{"compound": "(110) facet of ZnF2", "system": "reaction Zn* + 2 F* + HI(g) → Zn vacancy + ZnFI(g) + HF(g) at a top Zn atom (originally bonded to 5 F), 1.65 nm² surface cell", "method": "r2SCAN+rVV10", "remark": "this method missed its lab check on which materials etch", "overall reaction energy per atom removed [eV]": 3.09}
{"compound": "gaseous MoOClBr⁻", "system": "doublet, anion of: bromochlorooxomolybdenum", "method": "r2SCAN-D4//ωB97X-D3(BJ)", "electronic energy of the quartet relative to the doublet [eV]": 0.09}
{"compound": "gas-phase dissociative electron attachment e⁻ + APTES → CH3CH2OSi(O)(OCH2CH3)CH2CH2CH2NH2 + C2H5⁻", "system": "parent molecule: (3-aminopropyl)triethoxysilane", "method": "PBE0-D3(BJ)//ωB97X-D3(BJ)", "remark": "not checked against measurements", "thermochemical threshold energy at 0 K [eV]": 4.04}
{"compound": "reaction RuO(dmbd)* → Ru(dmbd)* + O* on Ru(10-11)", "system": "dmbd: 2,3-dimethylbutadiene", "method": "optB88-vdW//rev-vdW-DF2", "remark": "the same calculation in rev-vdW-DF2 missed its lab check; the barrier may be far too high, as the path may not begin at the reactant's lowest pose", "activation barrier from the adsorbed reactant [eV]": 0.26}